Simulation summary

[HSE] AgMg2InSe4 (space group I-42m), In vacancy (remark: further charges may be stable): ε(2-/3-) − Ev = 1.93 eV, Ec − ε(2-/3-) = 0.28 eV